Relaxed structures from a DFT study of Ta substituting for Al at the Σ5 (310)[001] symmetric tilt grain boundary in CsCl-type RhAl

They can include metastable forms and reference structures, such as a clean host or a free molecule. Learned potentials proposed many of the starting structures, and made any amorphous part.

A periodic cell (Al77Rh78Ta), relaxed in r2SCAN with the first 24 atoms held:
156
Lattice="8.9356 0 0 0 9.419 0 0 0 25.4271" pbc="T T T"
Rh 0 4.357 0
Rh 2.979 4.357 0
Rh 5.957 4.357 0
Al 1.489 8.92 0
Al 4.468 8.92 0
Al 7.446 8.92 0
Rh 0 1.324 1.293
Rh 2.979 1.324 1.293
Rh 5.957 1.324 1.293
Al 1.489 6.071 1.302
Al 4.468 6.071 1.302
Al 7.446 6.071 1.302
Al 1.489 3.238 1.938
Al 4.468 3.238 1.938
Al 7.446 3.238 1.938
Al 1.489 3.238 23.49
Al 4.468 3.238 23.49
Al 7.446 3.238 23.49
Rh 0 1.324 24.134
Rh 2.979 1.324 24.134
Rh 5.957 1.324 24.134
Al 1.489 6.071 24.125
Al 4.468 6.071 24.125
Al 7.446 6.071 24.125
Rh 0 7.962 2.075
Rh 2.978 7.962 2.075
Rh 5.957 7.962 2.076
Al 1.489 0.446 3.053
Al 4.468 0.446 3.053
Al 7.446 0.446 3.053
Rh 2.978 5.104 3.054
Rh 5.957 5.105 3.055
Rh 8.935 5.104 3.054
Rh 0 2.351 4.017
Rh 2.978 2.35 4.017
Rh 5.957 2.352 4.013
Al 1.489 7.058 3.964
Al 4.467 7.059 3.965
Al 7.446 7.059 3.965
Al 1.489 4.204 4.94
Al 4.466 4.204 4.941
Al 7.447 4.204 4.941
Rh 0.001 8.934 4.951
Rh 2.978 8.934 4.951
Rh 5.957 8.935 4.95
Al 1.489 1.416 5.867
Al 4.467 1.417 5.864
Al 7.446 1.416 5.863
Rh 0 6.111 5.853
Rh 2.977 6.111 5.853
Rh 5.957 6.112 5.853
Rh 0.001 3.302 6.842
Rh 2.976 3.302 6.842
Rh 5.957 3.302 6.836
Al 1.489 7.994 6.833
Al 4.466 7.994 6.831
Al 7.447 7.994 6.831
Rh 5.956 0.478 7.745
Rh 2.98 0.483 7.752
Rh 8.933 0.483 7.752
Al 1.489 5.21 7.757
Al 4.467 5.208 7.754
Al 7.446 5.208 7.754
Al 1.489 2.357 8.734
Al 4.475 2.361 8.721
Al 7.438 2.361 8.721
Rh 2.98 7.059 8.687
Rh 5.956 7.057 8.684
Rh 8.932 7.059 8.687
Rh 0 4.302 9.643
Rh 2.978 4.302 9.643
Rh 5.957 4.3 9.64
Al 1.488 8.966 9.631
Al 4.478 8.972 9.637
Al 7.435 8.972 9.637
Rh 0.002 1.452 10.63
Rh 2.976 1.452 10.63
Rh 5.956 1.456 10.621
Al 4.486 6.147 10.77
Al 7.428 6.147 10.77
Al 1.488 6.167 10.773
Al 4.464 3.343 11.409
Al 7.448 3.343 11.409
Al 1.488 3.36 11.419
Rh 2.987 8.089 11.393
Rh 5.957 8.079 11.402
Rh 8.925 8.089 11.392
Ta 1.49 0.429 12.713
Al 4.499 0.482 12.715
Al 7.416 0.483 12.715
Rh 5.957 5.02 12.717
Rh 2.988 5.084 12.717
Rh 8.927 5.083 12.718
Al 4.467 3.343 14.023
Al 7.451 3.343 14.022
Al 1.491 3.359 14.012
Rh 2.99 8.088 14.034
Rh 5.96 8.078 14.025
Rh 8.928 8.088 14.034
Al 4.488 6.148 14.661
Al 7.43 6.148 14.661
Al 1.491 6.167 14.659
Rh 0.004 1.451 14.8
Rh 2.979 1.451 14.799
Rh 5.96 1.456 14.809
Rh 0.002 4.301 15.787
Rh 2.98 4.301 15.787
Rh 5.959 4.299 15.79
Al 1.491 8.965 15.797
Al 4.481 8.971 15.79
Al 7.438 8.971 15.791
Al 1.491 2.357 16.695
Al 4.477 2.36 16.708
Al 7.44 2.36 16.708
Rh 2.983 7.059 16.742
Rh 5.959 7.058 16.745
Rh 8.935 7.059 16.741
Rh 2.982 0.483 17.677
Rh 5.958 0.478 17.683
Rh 8.935 0.483 17.677
Al 1.49 5.21 17.671
Al 4.469 5.208 17.675
Al 7.447 5.208 17.675
Rh 0.003 3.302 18.586
Rh 2.978 3.302 18.587
Rh 5.958 3.301 18.592
Al 1.49 7.994 18.595
Al 4.468 7.994 18.597
Al 7.449 7.994 18.597
Al 1.49 1.415 19.561
Al 4.468 1.416 19.565
Al 7.447 1.416 19.565
Rh 0.001 6.111 19.576
Rh 2.978 6.11 19.575
Rh 5.957 6.112 19.576
Al 1.49 4.203 20.488
Al 4.468 4.203 20.488
Al 7.448 4.203 20.487
Rh 0.001 8.933 20.477
Rh 2.978 8.933 20.477
Rh 5.958 8.934 20.478
Rh 0 2.35 21.411
Rh 2.978 2.35 21.411
Rh 5.957 2.352 21.414
Al 1.49 7.057 21.464
Al 4.468 7.058 21.462
Al 7.447 7.058 21.463
Al 1.49 0.447 22.374
Al 4.468 0.446 22.374
Al 7.446 0.446 22.374
Rh 0 5.103 22.374
Rh 2.979 5.104 22.374
Rh 5.957 5.105 22.373
Rh 0 7.962 23.352
Rh 2.978 7.962 23.352
Rh 5.957 7.962 23.351

A periodic cell (Al77Rh78Ta), relaxed in r2SCAN with the first 24 atoms held:
156
Lattice="8.9356 0 0 0 9.419 0 0 0 25.4271" pbc="T T T"
Rh 0 4.357 0
Rh 2.979 4.357 0
Rh 5.957 4.357 0
Al 1.489 8.92 0
Al 4.468 8.92 0
Al 7.446 8.92 0
Rh 0 1.324 1.293
Rh 2.979 1.324 1.293
Rh 5.957 1.324 1.293
Al 1.489 6.071 1.302
Al 4.468 6.071 1.302
Al 7.446 6.071 1.302
Al 1.489 3.238 1.938
Al 4.468 3.238 1.938
Al 7.446 3.238 1.938
Al 1.489 3.238 23.49
Al 4.468 3.238 23.49
Al 7.446 3.238 23.49
Rh 0 1.324 24.134
Rh 2.979 1.324 24.134
Rh 5.957 1.324 24.134
Al 1.489 6.071 24.125
Al 4.468 6.071 24.125
Al 7.446 6.071 24.125
Rh 0.001 7.962 2.075
Rh 2.978 7.962 2.075
Rh 5.957 7.962 2.072
Al 1.489 0.447 3.05
Al 4.466 0.447 3.05
Al 7.447 0.447 3.05
Rh 0 5.106 3.057
Rh 2.978 5.105 3.056
Rh 5.957 5.106 3.055
Rh 0.001 2.354 4.015
Rh 2.977 2.354 4.015
Rh 5.957 2.355 4.013
Al 1.489 7.058 3.966
Al 4.467 7.059 3.962
Al 7.447 7.06 3.962
Al 1.489 4.207 4.945
Al 4.465 4.205 4.942
Al 7.448 4.205 4.942
Rh 0.001 8.938 4.948
Rh 2.976 8.938 4.948
Rh 5.957 8.938 4.942
Al 1.489 1.421 5.865
Al 4.467 1.422 5.86
Al 7.446 1.422 5.86
Rh 2.98 6.117 5.859
Rh 5.956 6.112 5.853
Rh 8.933 6.117 5.86
Rh 2.979 3.301 6.846
Rh 5.956 3.304 6.842
Rh 8.933 3.301 6.845
Al 1.488 8 6.83
Al 4.476 8.005 6.814
Al 7.437 8.005 6.814
Rh 2.98 0.481 7.745
Rh 5.956 0.485 7.742
Rh 8.933 0.482 7.745
Al 1.488 5.21 7.759
Al 4.469 5.208 7.757
Al 7.444 5.208 7.758
Al 1.488 2.36 8.736
Al 4.476 2.352 8.735
Al 7.436 2.351 8.735
Rh 2.988 7.072 8.694
Rh 5.956 7.068 8.677
Rh 8.925 7.072 8.695
Rh 2.986 4.303 9.65
Rh 5.956 4.308 9.648
Rh 8.927 4.302 9.65
Al 1.488 9.003 9.635
Al 4.485 8.985 9.635
Al 7.428 8.985 9.635
Rh 2.984 1.46 10.628
Rh 5.956 1.461 10.64
Rh 8.928 1.459 10.628
Ta 1.489 6.22 10.806
Al 4.498 6.174 10.793
Al 7.414 6.173 10.792
Al 1.487 3.313 11.429
Al 4.471 3.348 11.425
Al 7.44 3.348 11.426
Rh 2.996 8.13 11.425
Rh 5.956 8.11 11.413
Rh 8.916 8.128 11.427
Al 1.489 0.516 12.739
Al 7.424 0.526 12.75
Al 4.491 0.526 12.751
Rh 5.957 5.045 12.753
Rh 0.011 5.059 12.757
Rh 2.967 5.058 12.756
Al 1.491 3.339 14.041
Al 4.479 3.329 14.041
Al 7.439 3.329 14.042
Rh 2.987 8.088 14.012
Rh 5.96 8.084 14.021
Rh 8.931 8.088 14.013
Al 1.49 6.175 14.676
Al 4.471 6.174 14.682
Al 7.447 6.174 14.682
Rh 0.002 1.448 14.813
Rh 2.982 1.448 14.813
Rh 5.96 1.444 14.823
Rh 2.985 4.301 15.796
Rh 5.958 4.306 15.797
Rh 8.932 4.301 15.796
Al 1.491 8.959 15.776
Al 4.469 8.958 15.784
Al 7.449 8.959 15.785
Al 1.491 2.353 16.702
Al 4.467 2.352 16.707
Al 7.45 2.352 16.707
Rh 0.003 7.059 16.748
Rh 2.979 7.058 16.747
Rh 5.959 7.059 16.753
Rh 0.003 0.474 17.681
Rh 2.978 0.474 17.681
Rh 5.958 0.474 17.682
Al 1.49 5.204 17.678
Al 4.468 5.206 17.68
Al 7.449 5.207 17.68
Rh 0.002 3.297 18.59
Rh 2.979 3.297 18.59
Rh 5.958 3.299 18.588
Al 1.49 7.993 18.6
Al 4.468 7.994 18.601
Al 7.449 7.994 18.601
Al 1.49 1.413 19.564
Al 4.468 1.413 19.563
Al 7.447 1.413 19.563
Rh 0.001 6.109 19.579
Rh 2.979 6.109 19.579
Rh 5.957 6.109 19.58
Al 1.49 4.2 20.488
Al 4.468 4.2 20.488
Al 7.447 4.201 20.488
Rh 0.001 8.932 20.48
Rh 2.979 8.932 20.48
Rh 5.957 8.932 20.481
Rh 0 2.35 21.413
Rh 2.978 2.349 21.413
Rh 5.957 2.35 21.412
Al 1.489 7.057 21.465
Al 4.468 7.058 21.465
Al 7.447 7.058 21.465
Al 1.489 0.446 22.375
Al 4.468 0.446 22.375
Al 7.447 0.446 22.375
Rh 0 5.104 22.374
Rh 2.978 5.103 22.375
Rh 5.957 5.103 22.375
Rh 2.978 7.961 23.354
Rh 5.956 7.961 23.354
Rh 8.935 7.961 23.354

A periodic cell (Al77Rh78Ta), relaxed in r2SCAN with the first 24 atoms held:
156
Lattice="8.9356 0 0 0 9.419 0 0 0 25.4271" pbc="T T T"
Rh 0 4.357 0
Rh 2.979 4.357 0
Rh 5.957 4.357 0
Al 1.489 8.92 0
Al 4.468 8.92 0
Al 7.446 8.92 0
Rh 0 1.324 1.293
Rh 2.979 1.324 1.293
Rh 5.957 1.324 1.293
Al 1.489 6.071 1.302
Al 4.468 6.071 1.302
Al 7.446 6.071 1.302
Al 1.489 3.238 1.938
Al 4.468 3.238 1.938
Al 7.446 3.238 1.938
Al 1.489 3.238 23.49
Al 4.468 3.238 23.49
Al 7.446 3.238 23.49
Rh 0 1.324 24.134
Rh 2.979 1.324 24.134
Rh 5.957 1.324 24.134
Al 1.489 6.071 24.125
Al 4.468 6.071 24.125
Al 7.446 6.071 24.125
Rh 0.001 7.96 2.075
Rh 2.978 7.96 2.075
Rh 5.957 7.959 2.075
Al 4.468 0.441 3.049
Al 7.446 0.441 3.049
Al 1.489 0.441 3.05
Rh 0 5.101 3.057
Rh 2.978 5.101 3.057
Rh 5.957 5.102 3.054
Rh 0.002 2.347 4.016
Rh 2.976 2.347 4.016
Rh 5.957 2.348 4.008
Al 1.489 7.053 3.965
Al 4.466 7.053 3.963
Al 7.448 7.053 3.963
Al 1.489 4.199 4.944
Al 4.468 4.197 4.939
Al 7.446 4.197 4.939
Rh 5.957 8.927 4.949
Rh 2.979 8.929 4.951
Rh 8.934 8.93 4.951
Al 1.489 1.408 5.865
Al 4.474 1.413 5.851
Al 7.439 1.413 5.851
Rh 2.98 6.104 5.862
Rh 5.957 6.104 5.85
Rh 8.934 6.105 5.862
Rh -0.001 3.288 6.844
Rh 2.978 3.287 6.844
Rh 5.957 3.283 6.836
Al 1.489 7.987 6.826
Al 4.47 7.989 6.828
Al 7.444 7.989 6.829
Rh 5.957 0.472 7.748
Al 4.477 5.18 7.742
Al 7.436 5.179 7.742
Rh 2.989 0.479 7.752
Rh 8.924 0.48 7.752
Al 1.489 5.193 7.759
Al 4.471 2.349 8.744
Al 7.442 2.349 8.744
Al 1.489 2.366 8.745
Rh 2.991 7.043 8.699
Rh 5.957 7.044 8.678
Rh 8.923 7.042 8.699
Rh 2.984 4.3 9.65
Rh 5.957 4.294 9.632
Rh 8.93 4.3 9.65
Ta 1.489 8.94 9.75
Al 4.497 8.968 9.654
Al 7.415 8.967 9.654
Rh 5.956 1.462 10.648
Rh 2.994 1.466 10.674
Rh 8.918 1.465 10.674
Al 1.489 6.133 10.807
Al 4.497 6.139 10.762
Al 7.416 6.139 10.762
Al 1.488 3.36 11.428
Al 4.491 3.376 11.433
Al 7.423 3.375 11.433
Rh 5.956 8.077 11.418
Rh 3.041 8.036 11.47
Rh 8.871 8.037 11.47
Rh 2.98 5.064 12.735
Rh 5.957 5.082 12.741
Rh 8.935 5.066 12.735
Al 1.49 0.512 12.762
Al 4.484 0.518 12.752
Al 7.431 0.519 12.752
Al 1.491 3.364 14.039
Al 4.472 3.36 14.036
Al 7.446 3.361 14.036
Rh 0.017 8.115 14.039
Rh 2.967 8.115 14.039
Rh 5.96 8.107 14.017
Al 1.491 6.186 14.677
Al 4.466 6.195 14.666
Al 7.451 6.195 14.666
Rh 0.004 1.475 14.815
Rh 2.981 1.474 14.815
Rh 5.96 1.471 14.816
Rh 0 4.325 15.794
Rh 2.982 4.325 15.793
Rh 5.959 4.327 15.792
Al 1.492 8.992 15.809
Al 4.473 8.981 15.787
Al 7.447 8.981 15.787
Al 1.491 2.373 16.704
Al 4.47 2.372 16.703
Al 7.447 2.372 16.703
Rh 5.959 7.076 16.748
Rh 0.002 7.076 16.754
Rh 2.98 7.077 16.753
Rh 2.983 0.493 17.687
Rh 5.959 0.492 17.683
Rh 8.935 0.493 17.687
Al 1.491 5.223 17.679
Al 4.469 5.224 17.678
Al 7.448 5.224 17.679
Rh 0.001 3.313 18.588
Rh 2.98 3.313 18.588
Rh 5.958 3.314 18.587
Al 1.49 8.007 18.604
Al 4.47 8.007 18.601
Al 7.447 8.007 18.601
Al 1.49 1.426 19.565
Al 4.47 1.427 19.565
Al 7.446 1.427 19.565
Rh 0 6.121 19.581
Rh 2.979 6.121 19.581
Rh 5.957 6.121 19.579
Al 1.49 4.211 20.488
Al 4.468 4.211 20.487
Al 7.447 4.211 20.487
Rh 0 8.941 20.483
Rh 2.979 8.941 20.483
Rh 5.958 8.942 20.48
Rh 0 2.357 21.413
Rh 2.978 2.357 21.413
Rh 5.957 2.358 21.413
Al 1.49 7.064 21.466
Al 4.468 7.064 21.465
Al 7.446 7.064 21.465
Al 1.489 0.45 22.375
Al 4.468 0.45 22.375
Al 7.446 0.451 22.375
Rh 0 5.107 22.375
Rh 2.979 5.107 22.375
Rh 5.957 5.108 22.374
Rh 2.978 7.963 23.356
Rh 5.957 7.964 23.353
Rh 8.935 7.964 23.356

A periodic cell (Al77Rh78Ta), relaxed in r2SCAN with the first 24 atoms held:
156
Lattice="8.9356 0 0 0 9.419 0 0 0 25.4271" pbc="T T T"
Rh 0 4.357 0
Rh 2.979 4.357 0
Rh 5.957 4.357 0
Al 1.489 8.92 0
Al 4.468 8.92 0
Al 7.446 8.92 0
Rh 0 1.324 1.293
Rh 2.979 1.324 1.293
Rh 5.957 1.324 1.293
Al 1.489 6.071 1.302
Al 4.468 6.071 1.302
Al 7.446 6.071 1.302
Al 1.489 3.238 1.938
Al 4.468 3.238 1.938
Al 7.446 3.238 1.938
Al 1.489 3.238 23.49
Al 4.468 3.238 23.49
Al 7.446 3.238 23.49
Rh 0 1.324 24.134
Rh 2.979 1.324 24.134
Rh 5.957 1.324 24.134
Al 1.489 6.071 24.125
Al 4.468 6.071 24.125
Al 7.446 6.071 24.125
Rh 0 7.958 2.075
Rh 2.978 7.958 2.075
Rh 5.957 7.958 2.074
Al 1.489 0.439 3.05
Al 4.467 0.439 3.05
Al 7.446 0.439 3.05
Rh 0 5.096 3.054
Rh 2.978 5.096 3.053
Rh 5.957 5.096 3.052
Rh 0 2.339 4.015
Rh 2.978 2.339 4.015
Rh 5.957 2.34 4.015
Al 1.489 7.048 3.962
Al 4.468 7.049 3.962
Al 7.446 7.048 3.962
Al 1.489 4.186 4.939
Al 4.467 4.187 4.937
Al 7.447 4.187 4.937
Rh 0 8.92 4.949
Rh 2.978 8.919 4.949
Rh 5.957 8.921 4.947
Rh 0 6.094 5.849
Rh 2.977 6.094 5.849
Rh 5.957 6.093 5.846
Al 1.489 1.395 5.866
Al 4.466 1.397 5.864
Al 7.447 1.398 5.864
Rh 2.98 3.279 6.84
Rh 5.956 3.279 6.839
Rh 8.933 3.279 6.84
Al 1.489 7.975 6.828
Al 4.468 7.974 6.824
Al 7.444 7.974 6.824
Rh 5.956 0.455 7.746
Al 1.488 5.182 7.747
Al 4.469 5.185 7.743
Al 7.444 5.185 7.742
Rh 2.983 0.449 7.755
Rh 8.93 0.449 7.755
Al 1.488 2.318 8.711
Al 4.473 2.334 8.727
Al 7.44 2.334 8.728
Rh 2.978 7.028 8.68
Rh 5.956 7.029 8.676
Rh 8.934 7.029 8.68
Rh 0.019 4.273 9.649
Rh 2.958 4.272 9.648
Rh 5.957 4.287 9.638
Al 1.488 8.924 9.642
Al 4.486 8.918 9.635
Al 7.426 8.918 9.634
Rh 2.994 1.41 10.62
Rh 5.956 1.433 10.618
Rh 8.918 1.409 10.621
Al 1.488 6.17 10.758
Al 4.468 6.155 10.76
Al 7.445 6.154 10.759
Al 4.489 3.341 11.418
Al 7.422 3.34 11.418
Rh 2.987 8.069 11.41
Rh 5.956 8.07 11.418
Rh 8.924 8.069 11.41
Ta 1.488 3.236 11.576
Al 1.49 0.436 12.724
Al 4.473 0.491 12.714
Al 7.442 0.491 12.714
Rh 2.983 5.115 12.736
Rh 5.957 5.087 12.719
Rh 8.932 5.116 12.736
Al 4.464 3.394 14.029
Al 7.455 3.394 14.029
Rh 2.991 8.109 14.015
Rh 5.96 8.11 14.01
Rh 8.929 8.109 14.015
Al 1.492 3.43 14.165
Al 1.491 6.216 14.681
Al 4.481 6.207 14.69
Al 7.438 6.206 14.691
Rh 0.009 1.493 14.785
Rh 2.976 1.493 14.786
Rh 5.96 1.489 14.774
Rh 5.959 4.334 15.796
Rh 2.999 4.352 15.83
Rh 8.919 4.351 15.83
Al 1.492 8.993 15.77
Al 4.473 9.005 15.771
Al 7.447 9.005 15.771
Al 1.491 2.381 16.714
Al 4.473 2.376 16.688
Al 7.445 2.376 16.688
Rh 5.959 7.095 16.75
Rh 0.001 7.096 16.753
Rh 2.982 7.096 16.753
Rh 0.003 0.506 17.668
Rh 2.979 0.506 17.669
Rh 5.959 0.506 17.674
Al 1.491 5.242 17.694
Al 4.479 5.241 17.694
Al 7.438 5.241 17.694
Rh 2.983 3.321 18.594
Rh 5.959 3.321 18.588
Rh 8.935 3.321 18.594
Al 1.491 8.022 18.599
Al 4.469 8.023 18.599
Al 7.448 8.023 18.599
Al 1.49 1.436 19.561
Al 4.468 1.435 19.559
Al 7.448 1.435 19.559
Rh 0 6.133 19.584
Rh 2.98 6.133 19.584
Rh 5.958 6.134 19.584
Al 1.49 4.217 20.489
Al 4.47 4.217 20.489
Al 7.446 4.217 20.49
Rh 0.001 8.952 20.477
Rh 2.979 8.952 20.476
Rh 5.958 8.95 20.479
Rh 0 2.362 21.414
Rh 2.979 2.363 21.414
Rh 5.957 2.361 21.412
Al 1.49 7.072 21.467
Al 4.467 7.073 21.468
Al 7.448 7.072 21.468
Al 1.49 0.455 22.373
Al 4.467 0.455 22.373
Al 7.447 0.455 22.373
Rh 0 5.112 22.375
Rh 2.979 5.112 22.375
Rh 5.957 5.111 22.375
Rh 0 7.967 23.355
Rh 2.978 7.967 23.356
Rh 5.957 7.967 23.355

A slab (Al77Rh78Ta), relaxed in r2SCAN with the first 24 atoms held:
156
Lattice="8.9356 0 0 0 9.419 0 0 0 38.47" pbc="T T F"
Al 1.491 3.22 15.878
Al 4.47 3.22 15.878
Al 7.448 3.22 15.878
Rh 0.002 1.298 16.538
Rh 2.98 1.298 16.538
Rh 5.959 1.298 16.538
Al 1.491 6.065 16.52
Al 4.47 6.065 16.52
Al 7.448 6.065 16.52
Rh 0.002 4.334 17.822
Rh 2.98 4.334 17.822
Rh 5.959 4.334 17.822
Al 1.491 8.882 17.813
Al 4.47 8.882 17.813
Al 7.448 8.882 17.813
Rh 0.002 1.294 19.109
Rh 2.98 1.294 19.109
Rh 5.959 1.294 19.109
Al 1.491 6.041 19.126
Al 4.47 6.041 19.126
Al 7.448 6.041 19.126
Al 1.491 3.213 19.758
Al 4.47 3.213 19.758
Al 7.448 3.213 19.758
Al 1.492 3.239 6.347
Al 4.527 3.197 6.455
Al 7.391 3.196 6.455
Rh 2.996 1.381 7.245
Rh 8.923 1.381 7.245
Rh 5.959 1.365 7.324
Rh 2.995 4.288 8.12
Rh 8.925 4.287 8.118
Al 1.492 8.875 8.053
Al 4.479 8.869 8.076
Al 7.438 8.869 8.076
Rh 5.96 4.241 8.188
Ta 1.491 2.4 9.014
Al 4.492 2.378 9.099
Al 7.426 2.378 9.099
Rh 0.002 7.122 9.129
Rh 2.979 7.122 9.13
Rh 5.958 7.103 9.116
Al 4.471 5.234 9.977
Al 7.448 5.235 9.977
Al 1.491 5.251 9.972
Rh 2.992 0.478 10.065
Rh 5.959 0.478 10.076
Rh 8.926 0.478 10.065
Al 1.491 7.981 10.944
Al 4.486 7.965 10.943
Al 7.432 7.965 10.942
Rh 2.99 3.324 11.008
Rh 5.959 3.315 11.005
Rh 8.928 3.324 11.008
Al 1.491 1.409 11.936
Al 4.475 1.412 11.933
Al 7.442 1.412 11.933
Rh 0.001 6.091 11.974
Rh 2.982 6.091 11.975
Rh 5.959 6.091 11.978
Rh -0.001 8.922 12.848
Rh 2.982 8.922 12.848
Al 1.491 4.205 12.88
Al 4.48 4.207 12.889
Al 7.438 4.207 12.889
Rh 5.959 8.923 12.857
Rh 0 2.341 13.813
Rh 2.981 2.341 13.813
Rh 5.959 2.339 13.817
Al 1.491 7.049 13.832
Al 4.471 7.048 13.834
Al 7.447 7.048 13.834
Al 1.491 0.435 14.749
Al 4.469 0.434 14.751
Al 7.449 0.434 14.751
Rh 0.002 5.091 14.782
Rh 2.98 5.091 14.782
Rh 5.959 5.09 14.789
Rh 0.003 7.951 15.732
Rh 2.98 7.95 15.732
Rh 5.959 7.951 15.734
Rh 0.001 7.935 19.903
Rh 2.979 7.935 19.903
Rh 5.958 7.934 19.904
Al 1.491 0.421 20.874
Al 4.469 0.421 20.874
Al 7.448 0.421 20.874
Rh 0.002 5.079 20.886
Rh 2.98 5.079 20.886
Rh 5.959 5.079 20.887
Rh 0.001 2.323 21.838
Rh 2.98 2.323 21.838
Rh 5.958 2.322 21.837
Al 1.491 7.028 21.795
Al 4.47 7.028 21.795
Al 7.448 7.028 21.795
Al 1.491 4.175 22.772
Al 4.47 4.175 22.772
Al 7.448 4.175 22.772
Rh 0.002 8.91 22.781
Rh 2.981 8.91 22.781
Rh 5.959 8.91 22.781
Al 1.491 1.391 23.69
Al 4.47 1.391 23.69
Al 7.448 1.391 23.69
Rh 0.002 6.085 23.698
Rh 2.981 6.086 23.698
Rh 5.959 6.085 23.698
Al 1.491 7.977 24.649
Al 4.47 7.977 24.649
Al 7.448 7.977 24.649
Rh 0.002 3.262 24.662
Rh 2.981 3.262 24.662
Rh 5.959 3.262 24.662
Rh 0.002 0.46 25.596
Rh 2.981 0.46 25.596
Rh 5.959 0.46 25.596
Al 1.491 5.153 25.598
Al 4.47 5.153 25.598
Al 7.448 5.153 25.598
Rh 0.002 7.05 26.519
Rh 2.98 7.05 26.519
Rh 5.959 7.049 26.519
Al 1.491 2.33 26.576
Al 4.47 2.33 26.576
Al 7.448 2.33 26.576
Rh 0.002 4.205 27.451
Rh 2.981 4.205 27.451
Rh 5.959 4.205 27.451
Al 1.491 8.97 27.481
Al 4.47 8.97 27.481
Al 7.448 8.97 27.481
Al 1.491 6.105 28.411
Al 4.469 6.105 28.411
Al 7.448 6.105 28.41
Rh 0.003 1.449 28.512
Rh 2.981 1.449 28.512
Rh 5.96 1.449 28.512
Rh 0.002 8.019 29.274
Rh 2.981 8.019 29.274
Rh 5.959 8.019 29.274
Al 1.491 3.329 29.483
Al 4.47 3.329 29.483
Al 7.448 3.329 29.483
Rh 0.001 5.222 30.192
Rh 2.98 5.222 30.192
Rh 5.958 5.222 30.192
Al 1.492 0.412 30.344
Al 4.47 0.412 30.344
Al 7.449 0.412 30.344
Al 1.491 6.962 31.217
Al 4.47 6.962 31.217
Al 7.448 6.962 31.217
Rh 0.002 8.767 31.982
Rh 2.981 8.767 31.982
Rh 5.959 8.767 31.982
